Calculated properties

monoclinic Zr<sub>8</sub>N<sub>2</sub>O<sub>3</sub>(110) surface [C2/m, monoclinic], film thickness 11.0 Å
functional: r²SCAN
density of states within about 0.2 eV of the Fermi level: 0.632 states/eV per atom

triclinic Sr<sub>2</sub>Cu<sub>3</sub>AuSn<sub>4</sub> [P1, triclinic]
functional: r²SCAN
energy of formation: -0.4 eV per atom

Zr3SiO [Cmcm], (100) surface, 7.0 Å film
functional: r2SCAN+SOC
remark: doubtful: it includes the strain energy of another functional's geometry
surface energy: 2.0 J/m²

hexagonal CrGe(10-10) surface [P6/mmm, hexagonal], film thickness 5.7 Å
functional: LDA
net moment: 0.6 μB per atom

orthorhombic Cu<sub>2</sub>SiSeTe<sub>2</sub> [Cmc2<sub>1</sub>, orthorhombic]
functional: PBEsol+D3
volume: 23 Å³ per atom

rhombohedral Ba<sub>3</sub>Au<sub>4</sub> [R-3, rhombohedral], point defect Cu<sub>Au</sub> (site 1 of 3), 1 out of 16
functional: r²SCAN
lattice constant a: 15.10 Å
lattice constant c: 6.508 Å
mean distance from the doped site to its 8 nearest neighbours: 3.160 Å
change in volume per atom: -0.300 %

orthorhombic AlVO<sub>4</sub>(110) surface [Cmcm, orthorhombic], film thickness 4.5 Å
functional: r²SCAN
mean distance to the nearest neighbour: 1.787 Å
distance between the film's outermost nuclei: 2.081 Å
shortest distance between two atoms: 1.720 Å

rhombohedral NiCu<sub>3</sub>Al<sub>3</sub>(11-20) surface [R3m, rhombohedral], film thickness 5.4 Å
functional: HSE06
calculated band gap: 0.0 eV

orthorhombic Na<sub>2</sub>FeBr<sub>4</sub> [Cmmm, orthorhombic], point defect Cl<sub>Br</sub> (5-fold site), 12.5% Cl substitution
functional: r2SCAN+rVV10
net spin moment of the cell: 8 μB
largest spin moment on one atom: 3.635 μB

tetragonal BaNbNiAs<sub>2</sub> [I-4m2, tetragonal], neutral point defect V<sub>As</sub>, cell size N<sub>atoms</sub> = 25
functional: r²SCAN
density of states within about 0.4 eV of the Fermi level: 0.654 states/eV per atom

rhombohedral CdCN<sub>2</sub> [R-3m, rhombohedral], point defect Al<sub>Cd</sub>, 1 out of 8
functional: HSE06
substitution energy: -0.7 eV

orthorhombic Cs<sub>2</sub>MgZnAg<sub>2</sub>S<sub>4</sub> [C222, orthorhombic]
functional: HSE06
density: 4.194 g/cm³
mean distance to the nearest neighbour: 2.629 Å
lattice constant a: 6.148 Å
lattice constant b: 14.16 Å
lattice constant c: 6.362 Å
mean distance from Mg to its 4 nearest neighbours: 2.460 Å

triclinic Pt<sub>5</sub>Se<sub>6</sub>Te<sub>4</sub> [P-1, triclinic], neutral point defect Pt<sub>Te</sub> (site 1 of 2), cell size N<sub>atoms</sub> = 30
functional: rVV10
density of states within about 0.4 eV of the Fermi level: 0.317 states/eV per atom

orthorhombic Sr<sub>2</sub>RhPd<sub>3</sub>In<sub>4</sub> [C222, orthorhombic], point defect Hg<sub>In</sub> (site 2 of 3), 1 out of 12
functional: r²SCAN
substitution energy: 0.5 eV

La2Se3 [P21/m], (010) surface, 10.6 Å film
functional: r²SCAN
calculated band gap: 1.7 eV
measured: bulk La2Se3 (I-43d): band gap = 2.3 eV

trigonal MnSb<sub>2</sub>O<sub>6</sub> [P-31m, trigonal], point defect Bi<sub>Sb</sub>, 16.7% Bi substitution
functional: GAM
net spin moment of the cell: 15 μB
largest spin moment on one atom: 4.613 μB

monoclinic Ti<sub>3</sub>Bi [C2, monoclinic], neutral point defect Ti<sub>i</sub>, supercell of 32 atoms, under titanium-rich conditions
functional: r²SCAN
defect formation energy: 1.7 eV

CaMg6Cu6 [P6/mmm], neutral Cu vacancy, 39-atom cell
functional: HSE12
density of states within about 0.4 eV of the Fermi level: 0.311 states/eV per atom

Cd5ZnTe6 [P31m], (10-10) surface, 20.4 Å film
functional: PBEsol
electron affinity: 4.0 eV

tetragonal Sc<sub>5</sub>PtAu<sub>4</sub>(110) surface [P4/mmm, tetragonal], film thickness 7.1 Å
functional: r²SCAN
mean distance to the nearest neighbour: 2.814 Å
distance between the film's outermost nuclei: 4.886 Å
shortest distance between two atoms: 2.648 Å

orthorhombic Cd<sub>4</sub>S<sub>3</sub>Se [Pmmm, orthorhombic]
functional: SOGGA11
volume: 21 Å³ per atom

tetragonal In<sub>3</sub>P<sub>2</sub>As [I-4m2, tetragonal]
functional: B1WC
calculated band gap: 1.0 eV

MgAl2O4 [Cmcm], W substituting for Al, 1 in 12
functional: MVS
calculated widest gap near the Fermi level: 2.558 eV
calculated gap between filled and empty levels: 2.209 eV

monoclinic Fe<sub>2</sub>Ir(100) surface [C2/m, monoclinic], film thickness 8.3 Å
functional: r²SCAN
net moment: 2.3 μB per atom